First-principles data

[r2SCAN] BiPt2Ca2 [C2/c, #15]: resistivity times mean free path along worst axis = 45.5 ×10⁻¹⁶ Ω m²
[r2SCAN] AlZn2IrSc4 [R-3m, #166]: bulk modulus = 100 GPa
[r2SCAN+rVV10] C14H20N2O10 [P-1]: electrons per atom (filled shells, N 2p) = 3.3, band centre from the valence band top (filled shells, N 2p) = -5.59 eV
[r2SCAN] Al8NbSc3 [R3m, #160]: nearest neighbours (Al–Al) = 2.61 Å, nearest neighbours (Sc–Al) = 3.04 Å, nearest neighbours (Nb–Al) = 3.06 Å